Simulation summary

- non-crystalline Al₂O₃ layer over a non-crystalline InGaZnO₄ underlayer, O atom (bonded to 1 H at 0.99 Å, 1 Ga at 1.90 Å and 1 Zn at 1.99 Å; bonded to the added H; 2.2 Å into the amorphous InGaZnO4 from the interface) at a Ga vacancy with added 2 H (charge +1; 2.0 Å into the amorphous InGaZnO4 from the interface) in a stack: r2SCAN ΔSCF on HSE06 geometries (remark: atoms' shifts narrowly missed their lab check; one small model of the interface; includes a wider rearrangement of the stack; a lower structure may be missing) change in the same atom's O 1s binding energy on introducing the defect 1.87 eV
- Si substituting for Sc at the Σ3 (112)[1-10] symmetric tilt grain boundary in L12 Al3Sc, solute coverage 0.61 atoms/nm²: r2SCAN meta-GGA shortest Si–Sc interatomic distance 2.80 angstrom, shortest Si–Al interatomic distance 2.80 angstrom, net atomic charge of the Si solute from Bader analysis -1.43 e, additional expansion perpendicular to the boundary plane vs. the clean boundary 0.00 angstrom
- gas-phase dissociative electron attachment e⁻ + ZnMe(OtBu) → Zn(OtBu) + CH3⁻: ωB97M-V//ωB97X-D3(BJ) (remark: not checked against measurements) reaction threshold energy from thermochemistry at 0 K 3.21 eV
- interstitial hydrogen near the interface between SiO₂ and Si(110), 0.0 Å into the Si from interface 2, bonded to 1 O at charge +1, bonded to 1 Si at charge -1, Fermi level at the VBM of Si, against H2 molecules: HSE06 hybrid DFT (remark: one site in one model; a charge may be bound only by the small cell; not checked against measurements) defect formation energy in charge state 0 1.54 eV
- zinc-blende InAs [F-43m], Ti on In's site, charge +1: DFT (PBEsol) (remark: the host's gap nearly or wholly closes in this functional) Ti–As stretching force constant for the 4 nearest As neighbors 6.1 eV/Å²
- wurtzite ZnO [P63mc], In on Zn's site next to a vacancy of Zn, charge 0, spin 1/2, about C1 symmetry, nucleus: O with 4 Zn at 1.96 to 1.98 Å, 3.0 Å from the atom with the most spin: HSE06 hybrid DFT a_iso(¹⁷O) -4.35 MHz, ¹⁷O anisotropic HFCC A_aniso (A∥ = A_iso + 2A_aniso) -5.83 MHz, ¹⁷O nuclear quadrupole coupling e²Qq/h -0.47 MHz, η 0.47, net spin within the atom's Voronoi cell 0.031 electrons, spin-up minus spin-down s occupation in the atom's PAW sphere 0.001 electrons
- SiO₂(101) surface in the α-cristobalite phase with a silanol number of 4.9 OH/nm² (single silanols), etch step (*O)3Si(SH) + HCl(g) → (*O)3SiCl + H2S(g) (HCl replacing SH), 1.63 nm² surface cell: r2SCAN+rVV10 (remark: not checked against measurements) E_ads of the reactant (negative if bound) -0.37 eV, E(separated products) − E(separated reactants) -0.26 eV, energy of reaction from infinitely separated reactants to surface-bound products prior to desorption -0.70 eV, E_des of the gaseous product 0.44 eV
- amorphous oxide with a metal composition of In:Ga:Zn = 3:1:1, In atom (bonded to 5 O; 3.17 Å from the defect) at an O vacancy (charge +2; the missing O was bonded to 3 In; nearest metals In at 2.1 Å, In at 2.2 Å, In at 2.3 Å, In at 3.2 Å and In at 3.3 Å): r2SCAN meta-GGA (remark: such values missed their lab check, which had only other elements; a learned potential made the glass) C_Q(¹¹⁵In) 196 MHz, quadrupole asymmetry parameter η 0.75
- TiN(111) with a mixed O/OH termination (O:OH = 2:1) filling all sites of the next N layer, surface O atom (bonded to 3 Ti, and to Si of the adsorbate; 0.1 Å above the adsorbate-free surface's top heavy atom) beside the adsorbed product of the step O-H* + SiMe3(NMe2) → O-SiMe3* + HNMe2, adsorption density 1.08 nm⁻²: r2SCAN on r2SCAN+rVV10 geometries (remark: an idealized termination; the product may have lower forms) initial-state Bader charge of O (no core hole) -1.51 e, Bader charge of O with the core hole (hole charge included) -0.92 e
- Cu [Fm-3m], B step (close-packed, with a triangular microfacet) on the (111) surface, unreconstructed, one layer high, from the vicinal (553) surface with terraces 9.5 Å wide: r2SCAN+rVV10 on rescaled PBEsol geometries (remark: this method missed its lab check) energy to form one repeat length of step edge 312 meV, ledge energy per unit length 123.7 meV/Å
- amorphous oxide with a metal composition of In:Ga:Zn = 2:1:1, In atom (with a share of the trapped electrons; neighbours O at 2.09, 2.31, 2.34, 2.48 and 2.59 Å; nearest metal In at 3.18 Å; 1.75 Å from the defect) at an O vacancy (charge 0; the missing O was bonded to 2 In and 1 Ga; nearest metals In at 1.6 Å, In at 1.8 Å, In at 2.7 Å, Ga at 2.8 Å and Ga at 3.4 Å): LAK on r2SCAN geometries (remark: such values missed their lab check, which had only other elements; a learned potential made the glass) C_Q(¹¹⁵In) -381 MHz, quadrupole asymmetry parameter η 0.44
- perovskite polymorph of SrSnO₃, (111) film, -2% epitaxial strain, P21/c structure, pseudocubic cell with a ≤ b ≤ c: r2SCAN+rVV10 (remark: this method missed its lab check; r2SCAN+rVV10 missed a lab check of how strain shifts anatase's soft mode) soft TO mode frequency for E ∥ a 151 cm^-1, ω_soft (E ∥ b) 249 cm^-1, soft TO mode frequency for E ∥ c 249 cm^-1, Δε_soft/ε_ion along a 0.13, soft-mode fraction of the ionic dielectric constant along b 0.10, soft-mode dielectric strength normalised to the sum over all polar phonons (E ∥ c) 0.10